Y4Ni3Ge [Pmm2] by revTPSS -> density ρ 6.12 g/cm3, density of states at the Fermi level 0.79 per eV per atom
Ag2GeTeO6 [R3] by r2SCAN -> density ρ 6.60 g/cm3, energy above the convex hull of competing phases -7 meV/atom, energy of cohesion 3.92 eV atom⁻¹
MgZr4N5 [I4/m] by r2SCAN -> density ρ 6.49 g/cm3, energy above the convex hull of competing phases 13 meV/atom, energy of cohesion 6.67 eV atom⁻¹, density of states at the Fermi level 0.21 per eV per atom
Ca2PdPt2 [Immm] by r2SCAN -> density ρ 9.19 g/cm3, energy above the convex hull of competing phases 3 meV/atom, energy of cohesion 4.84 eV atom⁻¹, density of states at the Fermi level 0.36 per eV per atom
AuSi [P63/mmc] by r2SCAN -> density ρ 10.42 g/cm3, energy above the convex hull of competing phases 226 meV/atom, energy of cohesion 3.83 eV atom⁻¹, density of states at the Fermi level 0.34 per eV per atom
HfPd [Cmcm] by r2SCAN -> density ρ 12.80 g/cm3, energy above the convex hull of competing phases -8 meV/atom, energy of cohesion 5.92 eV atom⁻¹, density of states at the Fermi level 0.57 per eV per atom
KZn2(BO3)Cl2 [R32] by r2SCAN -> density ρ 2.67 g/cm3, energy above the convex hull of competing phases -10 meV/atom, energy of cohesion 4.39 eV atom⁻¹
YAg3O4 [Pm-3n] by r2SCAN -> density ρ 7.25 g/cm3, energy above the convex hull of competing phases 203 meV/atom, energy of cohesion 4.14 eV atom⁻¹, density of states at the Fermi level 0.38 per eV per atom
Sr2Ti3O8 [C2/m] by r2SCAN -> density ρ 4.84 g/cm3, energy above the convex hull of competing phases 28 meV/atom, energy of cohesion 6.50 eV atom⁻¹
BaS3 [Aea2] by r²SCAN+rVV10 -> density ρ 3.49 g/cm3, energy above the convex hull of competing phases 54 meV/atom, energy of cohesion 4.13 eV atom⁻¹ [measured: BaS3 (P-421m): density 3.94 g/cm³]
CrAl7 [Cmmm] by r2SCAN -> density ρ 3.23 g/cm3, energy above the convex hull of competing phases 39 meV/atom, energy of cohesion 3.64 eV atom⁻¹, density of states at the Fermi level 0.37 per eV per atom [measured: CrAl7 (orthorhombic): density 3.027 g/cm³ (X-ray)]
KBe2(BO3)F2 [R-3c] by r2SCAN -> density ρ 2.44 g/cm3, energy above the convex hull of competing phases -26 meV/atom, energy of cohesion 5.81 eV atom⁻¹ [measured: KBe2(BO3)F2 (R32): density 2.4 g/cm³ (single crystal)]
Cd5Se4S [P3m1] by r2SCAN -> density ρ 5.37 g/cm3, energy above the convex hull of competing phases 5 meV/atom, energy of cohesion 2.61 eV atom⁻¹
Sr2Au2Sn [P4/mbm] by r2SCAN -> density ρ 8.27 g/cm3, energy above the convex hull of competing phases 68 meV/atom, energy of cohesion 3.49 eV atom⁻¹, density of states at the Fermi level 0.40 per eV per atom
CaLaAgF6 [P-6] by r2SCAN -> density ρ 5.40 g/cm3, energy of cohesion 5.23 eV atom⁻¹
PrIrSb [Pnma] by r2SCAN -> density ρ 11.03 g/cm3, energy above the convex hull of competing phases 15 meV/atom, density of states at the Fermi level 0.48 per eV per atom
ZnIn2SnAs4 [I-42m] by r2SCAN -> density ρ 5.51 g/cm3, energy above the convex hull of competing phases 7 meV/atom, energy of cohesion 2.95 eV atom⁻¹
BaLaMgRuO6 [Pc] by r2SCAN -> density ρ 6.50 g/cm3, energy above the convex hull of competing phases 14 meV/atom, energy of cohesion 5.76 eV atom⁻¹
Pb2WO5 [P21/c] by r²SCAN+rVV10 -> density ρ 8.36 g/cm3, energy above the convex hull of competing phases 24 meV/atom, energy of cohesion 5.49 eV atom⁻¹
Li2BaPb3 [P6/mmm] by PBEsol -> density ρ 7.75 g/cm3, energy above the convex hull of competing phases -6 meV/atom, density of states at the Fermi level 0.38 per eV per atom
Sr7Mn7O20 [P2/m] by r²SCAN+U -> density ρ 5.61 g/cm3, energy above the convex hull of competing phases 23 meV/atom
spinel CoFe2O4 [Fd-3m] by r²SCAN+U -> density ρ 5.16 g/cm3, energy above the convex hull of competing phases 11 meV/atom [measured: density 5.29 g/cm³ (inverse spinel, 298 K, X-ray density)]
Rb2AgNbSe4 [Fddd] by r2SCAN -> density ρ 4.32 g/cm3, energy above the convex hull of competing phases -24 meV/atom, energy of cohesion 3.72 eV atom⁻¹
HfCu4Cd [F-43m] by r2SCAN -> density ρ 10.74 g/cm3, energy above the convex hull of competing phases -24 meV/atom, energy of cohesion 4.00 eV atom⁻¹, density of states at the Fermi level 0.12 per eV per atom